DD-r2SCAN gives a F substitutional on O adjacent to a F substitutional on O (FO–FO) in sinoite (disilicon dinitride oxide) (lowest formation energy configuration for each q) (remark: the pair may not be bound; not checked against measurements) a relaxation volume for q = -2, E$_F$ at the VBM of -8.1 Å^3, a relaxation volume (charge state -2, electron reservoir at the CBM) of -28.3 Å^3, a linear strain dependence of the formation energy under in-plane biaxial tension on (001), defect charge -2, Fermi level pinned at the valence band edge of 256 meV/% and a linear coefficient of E$_f$(ε) for uniaxial stress in the [100] direction, ε > 0 in tension, charge state -2, ε$_F$ at the VBM of 161 meV/%.
r2SCAN ΔSCF on r2SCAN+rVV10 geometries gives a C atom (in C5H14NSi; bonded to 2 H and N, and to 3 Ti of the surface) of reacted SiMe3(NMe2) (split into C5H14NSi (on Ti) and H (on Ti)) on bare Ti(0001) surface (adsorbate coverage of 0.84 per nm²) (remark: its lab check passed, but had no case like this; other products may be lower) a C 1s binding energy (referenced to the Fermi level, calibrated to one measured line) of 285.08 eV.
transition-state theory on rev-vdW-DF2//r2SCAN+rVV10 predicts that the etch step F2(g) → F (near the surface, with no covalent bond to it) + F (on the site's own Si), with none of the surface's bonds parted, where F isn't free, but shares its unpaired electron with O, 2.1 Å away (the first reaction of F2 near the Si-O back bond of (*O)3SiF) on hydroxylated α-cristobalite SiO$_2$(101) with 4.9 single silanols per nm² (1.63 nm² surface cell) (remark: r2SCAN+rVV10 missed its lab check on barriers; a lower path may exist; a spin crossing wasn't calculated; another bond may react more easily) has a base-10 logarithm of the forward rate constant in s⁻¹ at 25 °C, with the adsorbed state as the initial state of -5.7 and a base-10 logarithm of the forward rate constant in s⁻¹ at 250 °C, with the adsorbed state as the initial state of 2.1.
r2SCAN+rVV10 gives the band of the Al-O stretch of OH bonded to two Al (5 modes per cell) at the reacting site before the step O-H* + O-HfCl3* → (O)2HfCl2* + HCl (earlier: HfCl4 binds at O-H and loses Cl as HCl) on hydroxylated (0001) surface of α-Al$_2$O$_3$ at a bridging OH coverage of 15.3 nm⁻² (cell area 1.4 nm²) an average bond length for the stretching mode of 1.804 Å and a longitudinal Cartesian force constant between the bonded atoms of 11.8 eV/Å².
PBEsol gives interstitial F at the Σ3 (111)[1-10] symmetric tilt grain boundary in fluorite NiSi$_2$ (1 solute atom per 0.88 nm²) (remark: not checked against measurements) a solute-induced change in the work of separation per solute atom in the Rice-Wang model, lowest-energy site on either fracture surface (negative = embrittling) of -2.41 eV.
r2SCAN+rVV10 predicts that the reaction Ge-S + H2S → Ge-SH + H-S of one molecule with one Ge-S bond in amorphous GeS2 (at one 2.42 Å bond picked for a low product, with the attacked Ge bonded to 2 S, and the leaving S to 2 Ge at an angle of 89° to the bond) (remark: a learned potential made the glass) has a change in zero-point energy on forming the prereaction complex from the gas-phase molecule and the empty glass of 0.12 eV.
r2SCAN ΔSCF predicts that interstitial Au in 4H-SiC in P63mc (4H polytype, charge -1, on the Si site with 4 C at 1.88 to 1.89 Å, atom: Au with 4 C at 2.05 to 2.49 Å and 1 Si at 2.27 Å, part of the defect) (remark: such values missed their lab check, which had only other elements; the frozen core may make Au's shifts too large) has a ΔE$_B$(Au 4f) relative to Au_Si (q = -3) of 2.15 eV, an initial-state Au 4f binding-energy shift with respect to the Au_Si defect with charge -3 of 1.89 eV and a final-state relaxation contribution to the Au 4f BE shift (reference: Au on the Si sublattice at charge -3) of 0.26 eV.
r2SCAN predicts that an O atom (bonded to 1 In, 1 Ga and 1 Zn; 2.54 Å from the defect) at interstitial H (charge -1; as a hydroxyl; nearest metals Zn at 2.3 Å, Zn at 2.5 Å, Ga at 2.6 Å, Ga at 2.6 Å and Zn at 2.7 Å) in non-crystalline In–Ga–Zn oxide with [In]:[Ga]:[Zn] = 1:3:6 (remark: such values missed their lab check; a learned potential made the glass; it may ionize in a larger cell; metals trap two of the electrons, and in HSE06 such forms are almost never as stable as charge +1) has a ¹⁷O C_Q of 3.84 MHz and a η (EFG) of 0.43.